First-principles data

Within r2SCAN meta-GGA, BaCaZn2O4 (space group Cm) is found to have a theoretical density of 5.54 g/cm^3 and an energy of cohesion of 4.57 eV per atom.

the IrPSe(201) surface (space group P213) was studied in r2SCAN+rVV10, where its surface energy equals 2.0 J/m².